Simulation summary

Q: What does HSE06 hybrid DFT give for LaSbS2F2 (Pmn21) (+2.25% biaxial strain in the (001) plane)?
A: The calculated bandgap energy is 2.44 eV.

Task: estimate the PET-OMat-S (machine-learned potential) result for Cu3AuAg (C2/c).
Answer: K0 126 GPa

Q: What does GAM give for BeCdHg2Te4 (I-4)?
A: The polycrystalline shear modulus in the Voigt-Reuss-Hill approximation is 15.26 GPa, the Hill-averaged Young's modulus is 39.40 GPa, the maximum zone-centre phonon frequency ω_max of the modelled cell is 386.5 cm⁻¹, the energy of mixing ΔE_mix (reference states: BeCd3Te4 and BeHg3Te4, both in space group I-42m) is 0.610 meV/atom, the Voigt-Reuss-Hill Poisson ratio ν_VRH is 0.291 and the longitudinal sound velocity vl (polycrystalline) is 2.889 km/s.

Q: What does rVV10 give for SnPtS3Se (Cm)?
A: The formation energy is -0.44 eV/atom.

Q: What does HSE06 hybrid DFT give for scheelite-type SrMoO4 (I41/a)?
A: The calculated bandgap energy is 5.26 eV.

Q: What does r2SCAN-L give for Nb2WMo9 (Immm) (remark: doubtful: it includes the strain energy of another functional's geometry)?
A: The formation energy is -0.06 eV/atom.

Task: estimate the DFT (PBEsol) result for Mo4W3Al (Pmmm) (remark: without LO-TO splitting).
Answer: maximum zone-center phonon frequency (no LO-TO splitting) 355 cm⁻¹

Q: What does r2SCAN meta-GGA give for Ta5Ni (C2/m) (remark: without LO-TO splitting)?
A: The maximum zone-center phonon frequency (no LO-TO splitting) is 186 cm⁻¹.

Task: estimate the DFT (PBEsol) result for TaNbPt2Pd8 (C2/m) (uniaxial [100] strain of +3%).
Answer: density of states within about 0.4 eV of the Fermi energy 0.645 states/eV per atom, strain energy per atom 7.296 meV/atom and uniaxial stress (tension positive) 5.353 GPa

Task: estimate the HISS result for Sr2PdIn3 (Cm).
Answer: cell volume per atom 27.8 Å^3/atom

Task: estimate the PET-MAD-S 1.6 (machine-learned potential) result for Rb2NaRhI4Br2 (C2/m).
Answer: maximum zone-centre phonon frequency ω_max of the modelled cell 237.2 cm⁻¹ and energy of mixing ΔE_mix (reference states: Rb2NaRhBr6 and Rb2NaRhI6, both in space group P-3m1) 0.349 meV/atom

Task: estimate the DFT (PBEsol) result for Ag2SiS3 (C2/c) (remark: doubtful).
Answer: ε(0) 13.5

Task: estimate the DFT-LDA result for LiGeP (R3m).
Answer: calculated bandgap energy 0.17 eV

Q: What does PET-OMAD-S (machine-learned potential) give for CrAl5 (P6322)?
A: The cell volume per atom is 14.4 Å^3/atom.

Task: estimate the HSE06 hybrid DFT result for In2Al3As4Sb (Cm) (using the In2Al3P4Sb cell parameters).
Answer: calculated lowest direct band-gap energy E_dir 2.016 eV

Q: What does DFT (PBEsol) give for La2Rh3Zn (R-3m)?
A: The elastic stiffness coefficient c33 is 224.4 GPa, the elastic stiffness coefficient c44 is 24.96 GPa, the isotropically averaged Drude plasma energy is 3.875 eV, the ħω_p,ab is 3.689 eV, the free-carrier plasma energy in the c direction is 4.224 eV and the direction-averaged ρλ is 14.80 10⁻¹⁶ Ω m².

Q: What does rev-vdW-DF2 give for Al2SeS (R3m)?
A: The lowest Γ-point phonon frequency excluding acoustic modes (imaginary reported as negative) is 74.45 cm⁻¹.

Task: estimate the DFT-LDA result for VIr2Rh (P4/mmm) (remark: doubtful: it includes the strain energy of another functional's geometry).
Answer: energy of mixing ΔE_mix (reference states: VIr3 and VRh3, both in space group Pm-3m) -7.111 meV/atom

Task: estimate the r2SCAN meta-GGA result for Na4H2O2BrCl (Pm) (-3% axial strain along [010] at fixed cross-section) (remark: without LO-TO splitting).
Answer: maximum zone-center phonon frequency (no LO-TO splitting) 3766 cm⁻¹

Task: estimate the r2SCAN meta-GGA result for La2Pd2SnAs (P-6m2).
Answer: cell volume per atom 24.4 Å^3/atom

Task: estimate the vdW-DF-C09 result for ditantalum silicide (I4/mcm).
Answer: density of states within about 0.4 eV of the Fermi energy 0.601 states/eV per atom

Task: estimate the HLE17 result for InCrO2 (R-3m) (remark: doubtful).
Answer: spin polarisation near the Fermi level 20.46 %

Task: estimate the DFT (PBEsol) result for K2AgOI (P4/mmm).
Answer: lowest Γ-point phonon frequency excluding acoustic modes (imaginary reported as negative) 37.68 cm⁻¹, mean electronic dielectric constant ε∞ 4.032, static refractive index n(0) averaged over directions 2.008 and birefringence (ne − no) 0.168

Q: What does r2SCAN meta-GGA give for Sc3MoSn2N2 (P3m1)?
A: The density of states within about 0.2 eV of the Fermi energy is 0.344 states/eV per atom.

Task: estimate the r2SCAN meta-GGA result for Pt4Cu (I4/mmm) (remark: without LO-TO splitting).
Answer: maximum zone-center phonon frequency (no LO-TO splitting) 225 cm⁻¹

Task: estimate the optB88-vdW result for AgInZrSe3 (P21/m) (remark: doubtful: it includes the strain energy of another functional's geometry).
Answer: formation energy -0.81 eV/atom

Task: estimate the vdW-DF3-opt1 result for calcium fluoride (Fm-3m) (sheared by +1.12% between the [110] and [001] axes).
Answer: strain energy per atom 0.177 meV/atom and stress in shear 0.384 GPa

Q: What does WC give for Rb4PdPtSe4 (C2/m) (remark: doubtful: it includes the strain energy of another functional's geometry)?
A: The energy of mixing ΔE_mix (reference states: Rb2PdSe2 and Rb2PtSe2, both in space group Immm) is 1.545 meV/atom.

Q: What does DFT (PBEsol) give for NaMoCl6 (R-3)?
A: The formation energy is -1.11 eV/atom.

Q: What does r2SCAN meta-GGA give for In2Al2P3As (P-4m2) (uniaxial [110] strain of +1.5%)?
A: The strain energy per atom is 1.240 meV/atom and the uniaxial stress (tension positive) is 1.143 GPa.

Task: estimate the HSE06 hybrid DFT result for BaYAgSTe2 (Cmcm).
Answer: calculated bandgap energy 1.41 eV

Task: estimate the LAK result for Sc2AlN3 (I4/mmm) (+1% (001) biaxial strain).
Answer: calculated bandgap energy 0.93 eV